Calculated properties

Within detailed balance with unit sticking on rev-vdW-DF2, cyclo[CH2CH2CH2CHCH]* on Ru/Si-terminated CsCl-type RuSi(110) (remark: this method missed its lab check on binding energies) is found to have a log10 of the desorption rate constant in s⁻¹ (200 °C) of 7.0, a log10 of the desorption rate constant in s⁻¹ (300 °C) of 8.8 and a log10 of the desorption rate constant in s⁻¹ (400 °C) of 10.1.

Within detailed balance with unit sticking on rev-vdW-DF2, CH2CCH2_ad on N-term. ε-TaN(10-11) (remark: this method missed its lab check on binding energies) is found to have a log10 of the desorption rate constant in s⁻¹ (200 °C) of -18.1, a log10 of the desorption rate constant in s⁻¹ (300 °C) of -11.8 and a log10 of the desorption rate constant in s⁻¹ (400 °C) of -7.4.

NO adsorbed on Si-terminated CoSi2(111) was studied in detailed balance with unit sticking on RPBE//rev-vdW-DF2 (remark: the same calculation in rev-vdW-DF2 missed its lab check on binding energies), where its log10 of the desorption rate constant in s⁻¹ (200 °C) equals 6.6, its log10 of the desorption rate constant in s⁻¹ (300 °C) equals 8.4 and its log10 of the desorption rate constant in s⁻¹ (400 °C) equals 9.7.

adsorbed C2H4 on Al/Rh-terminated RhAl(110) was studied in detailed balance with unit sticking on r2SCAN+rVV10//rev-vdW-DF2 (remark: the same calculation in rev-vdW-DF2 missed its lab check on binding energies), where its log10 of the desorption rate constant in s⁻¹ (200 °C) equals 3.3, its log10 of the desorption rate constant in s⁻¹ (300 °C) equals 5.5 and its log10 of the desorption rate constant in s⁻¹ (400 °C) equals 7.0.

MoF5 on the (111) surface of molybdenum was studied in detailed balance with unit sticking on rev-vdW-DF2 (remark: this method missed its lab check on binding energies; some starts fell apart, so it may be short-lived), where its log10 of the desorption rate constant in s⁻¹ (200 °C) equals -33.0, its log10 of the desorption rate constant in s⁻¹ (300 °C) equals -24.0 and its log10 of the desorption rate constant in s⁻¹ (400 °C) equals -17.7.

Within detailed balance with unit sticking on r2SCAN+rVV10//rev-vdW-DF2, BH2OC(CH3)(CHC(CH3)(O)) adsorbed on the Ru(10-15) surface (remark: the same calculation in rev-vdW-DF2 missed its lab check on binding energies) is found to have a log10 of the desorption rate constant in s⁻¹ (200 °C) of -20.1, a log10 of the desorption rate constant in s⁻¹ (300 °C) of -13.2 and a log10 of the desorption rate constant in s⁻¹ (400 °C) of -8.4.

SiCl3F adsorbate on NbSi2(10-12), Si-terminated was studied in detailed balance with unit sticking on r2SCAN+rVV10//rev-vdW-DF2 (remark: the same calculation in rev-vdW-DF2 missed its lab check on binding energies), where its log10 of the desorption rate constant in s⁻¹ (200 °C) equals 12.5, its log10 of the desorption rate constant in s⁻¹ (300 °C) equals 13.0 and its log10 of the desorption rate constant in s⁻¹ (400 °C) equals 13.4.

Al(C2H5)Cl2 adsorbate on RuAl(100), Al-terminated was studied in detailed balance with unit sticking on RPBE//rev-vdW-DF2 (remark: the same calculation in rev-vdW-DF2 missed its lab check on binding energies), where its log10 of the desorption rate constant in s⁻¹ (200 °C) equals 4.9, its log10 of the desorption rate constant in s⁻¹ (300 °C) equals 7.1 and its log10 of the desorption rate constant in s⁻¹ (400 °C) equals 8.7.